Calculations on the (100) surface of HfO2 (space group Pca21) (10.4 Å film) with LDA (remark: doubtful: a label or description may not fit the structure that was computed) yield an ionization potential of 7.49 eV.
Calculations on Co3Cu (space group P-6m2) with vdW-DF-cx yield an energy of formation of 0.07 eV per atom.
With PBEsol, we obtain for Ta3VZr4C4N4 (space group P3m1) a density of states within about 0.4 eV of the Fermi level of 0.630 states/eV per atom and a spin polarisation near the Fermi level of 1.52 %.
With PBE, we obtain for the (010) surface of CaBi2 (space group Cmcm) (8.4 Å thick) a work function of 3.40 eV.